Calculated properties

TiNbO4 in I-4m2, (100) surface, 5.9 Å film by r2SCAN+rVV10 => electronic density of states near the Fermi level (within about 0.2 eV) 0.248 states/eV per atom, electron spin polarization in an energy window around E$_{F}$ 38.92 %, largest atomic spin magnetic moment 0.148 μB
RuIn$_{3}$(001) surface in P4$_{2}$/mnm, 10.9 Å thin film by r2SCAN => computed band-gap energy 0.00 eV
GeSb$_{2}$Te$_{4}$ in R3m by LDA => ΔE$_{f}$ -0.11 eV atom⁻¹ [expt.: GeSb2Te4 (phase not stated): formation enthalpy = -92 kJ/mol, or -0.136 eV/atom]
Ge$_{6}$Si in C2/m, neutral point defect V$_{\mathrm{Ge}}$ (site 2 of 6), in the germanium-rich limit, using a cell of 56 atoms by MACE-MPA-0 (machine-learned potential) => defect formation enthalpy ΔH$_{f}$ 1.69 eV
IrCo$_{6}$(100) surface in C2/m, 8.2 Å thin film by PBE => net magnetic moment μ 1.52 Bohr magnetons per atom
GeBiSbTe₄ in R3m, No. 160 by HSE06 (remark: doubtful: the step to a band edge, which was taken from another method's bands, may not hold here) => computed band-gap energy 0.28 eV [expt.: GeBiSbTe4 (trigonal, R-3m): band gap = 0.2 eV]
Zn$_{2}$SiGeN$_{4}$ in Pc by PET-MAD-S 1.6 (machine-learned potential) => ΔE$_{f}$ -0.68 eV atom⁻¹
Zn$_{2}$SiO$_{4}$-II, neutral point defect V$_{\mathrm{Zn}}$, 28 atoms per supercell by PBEsol (remark: doubtful) => cell spin magnetic moment 2 μB
W$_{4}$GaS$_{8}$(001) surface in F$\bar{4}$3m, 9.8 Å thin film by PW91 => E$_{vac}$ − E$_{F}$ 4.67 eV
In2GeSiO7 in Cm, neutral O vacancy (site 3 of 5), 33-atom cell, from the pure elements by PBEsol => defect formation enthalpy ΔH$_{f}$ 3.92 eV
BaHCl in P4/nmm by HSE06@PBE => computed band-gap energy 4.32 eV
FeI2 in P-3m1, sheet, 2 layers by LDA => computed band-gap energy 0.00 eV
Fe2Ni3 in C2/m by EAM (force field) => bulk modulus K 176 GPa
wurtzite AlSb(10$\bar{1}$0) surface in P6$_{3}$mc, 11.3 Å thin film by PBE0@PBE => computed band-gap energy 2.27 eV [expt.: bulk AlSb (zincblende, F-43m): band gap = 1.62 eV]
SnSiO$_{4}$(100) surface in Pmn2$_{1}$, 8.9 Å thin film by HSE06@PBE => conduction band minimum below the vacuum level 5.54 eV
TiMoS$_{3}$Se in P3m1, neutral point defect V$_{\mathrm{Ti}}$, 24 atoms per supercell by LDA (remark: doubtful) => electronic density of states near the Fermi level (within about 0.4 eV) 0.152 states/eV per atom
Au$_{3}$CuNi$_{2}$Sn$_{2}$ in Amm2, point defect Zn$_{\mathrm{Cu}}$, sublattice concentration 1/4 by MACE-MPA-0 (machine-learned potential) => substitution energy -0.34 eV
Ti$_{4}$AgCu(110) surface in P4/mmm, 4.1 Å thin film by PBEsol => E$_{vac}$ − E$_{F}$ 3.95 eV
LiFeAs, (100) thin film, approx. thickness 8 Å, Ag instead of the outermost Li by LDA => electronic density of states near the Fermi level (within about 0.2 eV) 0.770 states/eV per atom, electron spin polarization in an energy window around E$_{F}$ -42.65 %, largest atomic spin magnetic moment 2.106 μB
HgCd$_{2}$S$_{2}$Se(11$\bar{2}$0) surface in P3m1, 8.5 Å thin film by LDA => conduction band minimum below the vacuum level 4.92 eV
calcite-type InBO3 in R-3c, Si substituting for B, 25% Si by r2SCAN => length of lattice vector a 4.960 angstrom, unit cell dimension c 15.84 angstrom, average bond length at the dopant site (3 nearest neighbors) 1.585 angstrom, ΔV$_{atom}$/V$_{atom}$ 6.806 %
SnGeNBr, 2D slab by PBE (remark: doubtful) => mean nearest-neighbour (NN) separation for germanium 1.976 angstrom
Ta$_{6}$In$_{5}$ in P6$_{3}$/mmc, neutral point defect V$_{\mathrm{In}}$ (next to 2 In and 6 Ta), 44 atoms per supercell by PBE (remark: doubtful: the average over energy may be far from the value at the Fermi level itself, and can even change the other way) => electronic density of states near the Fermi level (within about 0.4 eV) 0.567 states/eV per atom
Ga$_{2}$NP in P$\bar{4}$m2, point defect O$_{\mathrm{N}}$, sublattice concentration 1/8 by PBE+D4 (remark: doubtful: it includes the strain energy of another functional's geometry) => substitution energy -1.77 eV